r2SCANh, of the electrons alone, at long wavelengths gives chalcopyrite BeGeP2 a birefringence of 0.004 and a refractive index of 3.015.